Simulation summary

Compound; Space group; System; Functional; Remark; Result
monoclinic Cr₃S₄; -; -; LAK; not the ground state; calculated band gap E_g 0.00 eV
ZrTiMo2Si4; Pmm2; -; DFT (PBE); -; volume 15.8 Å3/atom
trigonal MgZn₅O₆; P31m, trigonal; (0001) in-plane biaxial strain of -1.5%; DFT (PBE); -; "directional harmonic mean hole mass ⟨1/m_h*⟩⁻¹ 0.596 m_e; strain energy per atom 3.809 meV atom⁻¹; direction-averaged in-plane stress σ_ip (positive for tension) -3.201 GPa"
Ti; Im-3m; -; DFT-LDA; -; "density of states N(E) averaged over approximately E_F ± 0.2 eV 1.999 states/eV per atom; average Fermi velocity 3.278 10⁵ m/s"
rhombohedral ordered Ga₀.₈Al₀.₂P; R3m, rhombohedral; -; GFN1-xTB (tight binding); -; "elastic stiffness c44 34.83 GPa; VRH Poisson's ratio 0.260; empirical Vickers hardness estimate 5.915 GPa; polycrystalline longitudinal elastic wave velocity v_l 5.931 km/s; speed of sound (shear waves, polycrystal) 3.376 km/s; θ_D from the mean sound velocity 397.2 K"
monoclinic ordered Mg₀.₅Hg₀.₅Se; Pm, monoclinic; (001) in-plane biaxial strain of +1%; DFT (PBEsol); -; calculated band gap E_g 0.42 eV
hexagonal Rb₃Cl₂Br; P-6m2, hexagonal; ε_[0001] = +1.2%, uniaxial; MACE-MPA-0 (machine-learned potential); -; "strain energy per atom 0.511 meV atom⁻¹; applied uniaxial stress (σ > 0 for tension) 0.351 GPa"
trigonal Sn₃S₂Se; P-3m1, trigonal; -; optB88-vdW; -; volume 25.9 Å3/atom
Ni3Cu; Cmmm; -; BLYP; doubtful: it includes the strain energy of another functional's geometry; enthalpy of formation 0.06 eV atom⁻¹
Hf3ZrO8; Pm-3m; -; MACE-MPA-0 (machine-learned potential); -; volume 11.0 Å3/atom
hexagonal Ta₃C₂; P6₃/mmc, hexagonal; -; DFT (PBE); -; volume 13.4 Å3/atom
trigonal kalsilite (KAlSiO₄); -; (0001) in-plane biaxial strain of -1%; AM05; -; calculated smallest valence-to-conduction band gap at the same k-point 4.721 eV
MgAlCH; P4/mmm; +0.75% uniaxial strain along [110]; SevenNet-0 (machine-learned potential); doubtful: it relaxed to a cell whose proportions differ from the given one's by over 8%; "strain energy per atom 0.479 meV atom⁻¹; applied uniaxial stress (σ > 0 for tension) 2.117 GPa"
Mg2Cd4S3Se3; P3m1; at 6 GPa; r2SCAN meta-GGA; -; calculated smallest valence-to-conduction band gap at the same k-point 1.697 eV
rhombohedral MnFeCo₃Ni₃; R-3m, rhombohedral; (0001) in-plane biaxial strain of -0.8%; r2SCAN meta-GGA; -; net magnetization 1.64 Bohr magnetons per atom
trigonal ordered Ge₀.₅Sn₀.₅SSe; P3m1, trigonal; -; r2SCAN meta-GGA; -; directional harmonic mean hole mass ⟨1/m_h*⟩⁻¹ 0.484 m_e